Computed values

* tetragonal SrFe2P2 [I4/mmm, tetragonal]: PBEsol atomic volume 15.9 Å³ per atom